Simulation summary

GGA-PBEsol run on Bi2O2Pb5 (P4/mmm) finished: density of electronic states g(E) within roughly 0.2 eV on either side of the Fermi level = 0.093 states/eV per atom
HSE06 run on ReS2Se2V (P-6m2), on the lattice of ZrVS2Se2 finished: net magnetic moment μ = 0.3 Bohr magnetons per atom
Stillinger-Weber (force field) run on Hg2S2Te3Zn3 (R3m) finished: lowest zone-centre optic mode frequency (negative when imaginary) = 28.80 cm⁻¹
r²SCAN run on InB6As7 (R3) finished: formation energy = 0.0 eV per atom
GGA-PBEsol run on CoGe2IrTa2 (Pmc21), +2.4% biaxial strain in the (100) plane finished: average volume per atom = 15 A^3/atom
GGA-PBEsol run on B4Mg (Pnma), +3.6% biaxial strain in the (001) plane, other dimensions held finished: E_strain = 25.45 meV per atom, direction-averaged in-plane stress σ_ip (positive for tension) = 12.10 GPa
r²SCAN+rVV10 run on ordered Sn0.375Si0.625C (P3m1), on the lattice of Ge3Si5C8 finished: density of electronic states g(E) within roughly 0.4 eV on either side of the Fermi level = 0.185 states/eV per atom
PET-OMAD-S (machine-learned potential) run on V6W (R-3) finished: G_H = 26.83 GPa, Hill-averaged Young's modulus = 76.69 GPa, elastic tensor component C11 = 207.1 GPa, elastic tensor component C12 = 162.0 GPa, elastic tensor component C13 = 167.8 GPa, elastic tensor component C33 = 218.8 GPa